Calculated properties

Compound  Symmetry  System  Method  Remark  Result
ordered Si0.5Ge0.25Sn0.25  P3m1  silicon-site indium (next to 1 Ge and 3 Sn), with 5.56% indium  LDA  -  DOS near EF (about ±0.4 eV) 0.114 states/eV per atom
MoN  P63/mmc  molybdenum-site tungsten (site 1 of 2), with 25% tungsten  PBEsol  -  DOS near EF (about ±0.4 eV) 0.382 states/eV per atom
CoTiF6  Fm-3m  -  PBEsol  not the ground state  DOS near EF (about ±0.4 eV) 0.483 states/eV per atom; spin polarisation near the Fermi level -100 %; largest on-site spin moment 2.580 μB
HfTiN2  Pmmn  Pb substituting for Ti, 1 in 8  r²SCAN+SOC  -  DOS near EF (about ±0.4 eV) 0.325 states/eV per atom
Ni3IrGe2Si2  I4mm  neutral antisite silicon on the germanium sublattice (6-fold site), simulation box of 32 atoms  r2SCAN  -  DOS near EF (about ±0.4 eV) 0.223 states/eV per atom
ordered Zr0.5Ti0.5Si  Pmn21  -  PBEsol  -  DOS near EF (about ±0.4 eV) 0.385 states/eV per atom
Cu3CdAl8  Cmmm  neutral vacancy on the aluminum sublattice (next to 6 Al, 1 Cd and 3 Cu), simulation box of 24 atoms  PBE+D4  -  DOS near EF (about ±0.4 eV) 0.313 states/eV per atom
ordered Si2.5Ge0.5C2  Cm  neutral vacancy on the carbon sublattice (site 3 of 4), simulation box of 30 atoms  PBE  -  DOS near EF (about ±0.4 eV) 0.111 states/eV per atom
hcp Re  P63/mmc  -  WC  -  DOS near EF (about ±0.4 eV) 0.829 states/eV per atom
NbSiC2  R3m  Al substituting for Si, 14.3% Al  BLYP  -  DOS near EF (about ±0.4 eV) 0.388 states/eV per atom
Cr2Ru2N  P4/mmm  -  PBEsol  doubtful  DOS near EF (about ±0.4 eV) 1.120 states/eV per atom
CaF2-type NiSi2  -  neutral vacancy on the nickel sublattice, simulation box of 24 atoms  PBEsol  -  DOS near EF (about ±0.4 eV) 0.292 states/eV per atom
Ni2AlO4  I41/amd  -  LDA  not the ground state; doubtful  DOS near EF (about ±0.4 eV) 0.528 states/eV per atom
rock-salt TaC  Fm-3m  -  r2SCAN  -  DOS near EF (about ±0.4 eV) 0.295 states/eV per atom
CoCuSn2  P-3m1  cobalt-site zinc, with 16.7% zinc  PBEsol  -  DOS near EF (about ±0.4 eV) 0.592 states/eV per atom
Co3NiFe4  Im-3m  nickel-site manganese, 1 in every 4 substituted  r²SCAN+rVV10  -  DOS near EF (about ±0.4 eV) 0.556 states/eV per atom; spin polarisation near the Fermi level -50.69 %; cell spin magnetic moment 74.55 μB; largest on-site spin moment 3.077 μB